DFT results

We ran r2SCAN on orthorhombic Sm2VRh3Si4 [C222, no. 21] and found that its G is 86 GPa and its tensile modulus is 216 GPa.
We ran r2SCAN on MgFeAs [Pnma] and found that its maximum local moment m_max is 2.78 μ_B, its volume magnetization μ0M is 0.00 T, its absolute spin polarisation at the Fermi level is 0.0 % and its min(E_non-FM) − EFM is -37 meV per magnetic atom.
When tetragonal BeFeO4 [I-4, no. 82] is calculated with PBE, the total magnetic moment per atom is 0.00 μB per atom.
We ran r²SCAN+U+rVV10 on monoclinic Mo3Cl7 [C2/m, no. 12] and found that its theoretical Eg (direct) is 2.86 eV.